Computed values

Formula	Symmetry	System	Functional	Remark	Result	measured
Al$_{4}$ScAs$_{3}$Se$_{3}$	Pmm2, #25	-	DFT-PBEsol	-	bulk modulus K 42 GPa	-
Al$_{2}$In$_{2}$N$_{3}$Sb	Pm, #6	neutral In$_{Al}$ center (site 4 of 4), 32-atom simulation cell	DFT-PBEsol	-	density of states within about 0.4 eV of the Fermi energy 0.147 states/eV per atom	-
SbP5	P21/m	(001) surface, 10.8 Å film	DFT-PBEsol	-	surface energy 0.47 J m⁻²	-
SnHf$_{2}$S$_{4}$Se$_{2}$	Cm, #8	free-standing 2D crystal, layer count 1	HSE06+D3	doubtful	E$_{vac}$ − E$_{CBM}$ 5.18 eV	-
ordered GeSb$_{2}$S$_{0.5}$Te$_{3.5}$	Pm, #6	neutral V$_{Sb}$ center (site 1 of 4), relative to the pure elements, supercell of 28 atoms	rVV10	doubtful: the cells may differ in a second way, such as a distortion that only some of them made, so their differences needn't come from the stated change	E$_{f}$ 1.29 eV	-
MnZnFe4O8	F-43m	-	DFT-r2SCAN	-	density of states within about 0.4 eV of the Fermi energy 0.308 states/eV per atom; near-E$_{F}$ spin polarization 40.01 %; largest local magnetic moment (spin contribution) 4.213 μB	-
Co3Si	Cmcm	(100) surface, 9.3 Å film	DFT-r2SCAN	-	density of states within about 0.2 eV of the Fermi energy 0.769 states/eV per atom; near-E$_{F}$ spin polarization -41.04 %; largest local magnetic moment (spin contribution) 1.886 μB	-
cubic Y$_{2}$O$_{3}$	Ia-3, #206	-	SOGGA	doubtful: it includes the strain energy of another functional's geometry	formation enthalpy -3.62 eV/atom	formation enthalpy = -1906.7 kJ/mol
In$_{3}$AuCa$_{3}$Ge$_{2}$	P-62m, #189	(10-10) surface plane, film 19.0 angstroms in thickness	DFT-r2SCAN	-	density of states within about 0.2 eV of the Fermi energy 0.281 states/eV per atom	-
bromellite (BeO)	-	Ge$_{O}$ center, substitution level 1/24	DFT-PBEsol	doubtful: two programs disagree under PBEsol	largest local magnetic moment (spin contribution) 0.726 μB	-
In$_{5}$Ti$_{2}$	P4/mbm, #127	(100) surface plane, film 9.9 angstroms in thickness	v2-sregTM	-	work function Φ 3.90 eV	-
Ta$_{4}$CN$_{3}$	P-6m2, #187	(11-20) surface plane, film 4.4 angstroms in thickness	vdW-DF2	-	density of states within about 0.2 eV of the Fermi energy 1.023 states/eV per atom	-